{"compound": "diamond cubic Si", "space_group": "Fd-3m", "system": "interstitial Os, charge -1, spin 1/2, about D2d symmetry, nucleus: Si with 4 Si at 2.30 to 2.39 Å and 1 Os at 2.46 Å, 2.46 Å from the atom with the most spin, mean of 4 alike", "method": "PBEsol on HSE06 geometries", "remark": "the isotropic part lacks core polarization", "isotropic hyperfine constant a(²⁹Si) [MHz]": -8.35, "anisotropic ²⁹Si hyperfine constant b (A∥ = a + 2b) [MHz]": -8.26}